Simulation summary

Q: What does HISS give for V_O near the orthorhombic Hf0.5Zr0.5O2(100)/amorphous SiO2 interface (1.8 Å into the orthorhombic Hf0.5Zr0.5O2 from interface 2) (remark: one site in one model; shallow levels aren't counted)?
A: The thermodynamically stable charge state at EF = E_VBM of orthorhombic Hf0.5Zr0.5O2 is 2 e and the favored charge state at EF = EC of orthorhombic Hf0.5Zr0.5O2 is -2 e.